Simulation summary

compound	space group	case	method	result
Al5NP3As	Imm2	-	LDA	computed electronic band gap 1.18 eV
ordered Sc0.75Al0.25N	Pm-3m	+4.5% biaxial strain in the (001) plane	rSCAN	energy difference ΔE with respect to the unstrained lattice 51.81 meV atom⁻¹; direction-averaged in-plane stress σip (positive for tension) 15.87 GPa
Cu2HgSnSeS2Te	Cm	-	r2SCAN	D(E) averaged from about 0.4 eV below to about 0.4 eV above EF 0.124 states/eV per atom; highest Gamma-point phonon wavenumber of the calculated cell 300.1 cm⁻¹; formation energy referenced to the Cm phases of Cu2HgSnSe3Te and Cu2HgSnS3Te 7.284 meV atom⁻¹
Ta2NbC3	P4/nmm	-	r2SCAN	D(E) averaged from about 0.4 eV below to about 0.4 eV above EF 0.293 states/eV per atom